First-principles data

vacant O site with 2 neighboring Hf exchanged for 2 Al near the boundary between an amorphous HfO2 film and the underlying amorphous In2O3, 1.0 Å into the amorphous HfO2 from interface 1 by TASK (remark: one site in one model; the same calculation in HSE06 missed its lab check) -> (+2/0) charge transition level above the a-In2O3 VBM 0.37 eV